## amorphous InGaZnO4 of low density (5.53 g/cm³), O atom (bonded to 2 Ga and 1 Zn at 1.87 to 1.94 Å), defect-free, quenched sample 4
HSE06 on r2SCAN geometries results
remark: such values missed their lab check; a learned potential made the glass
quadrupole coupling C_Q of ¹⁷O: 5.54 MHz